{"formula": "hydroxylated (-111) surface of monoclinic HfO2 with 2.3 terminal and 2.3 bridging OH groups per nm²", "case": "surface Hf atom (bonded to 6 O, and to O of the adsorbate; 1.7 Å below the adsorbate-free surface's top heavy atom) beside the adsorbed product of the step O-HfCl3* + H2O → O-HfCl2(OH)* + HCl (earlier: HfCl4 binds at O-H and loses Cl as HCl), coverage 0.76 per nm²", "xc": "HSE06 ΔSCF on r2SCAN+rVV10 geometries", "remark": "its lab check passed, but had no case like this; its calibration, in a metal, may not carry over; the product may have lower forms; less sure for a transition metal in a compound", "Hf 4f7/2 binding energy (referenced to the vacuum level of the adsorbate-free surface, calibrated to one measured line) [eV]": 21.40}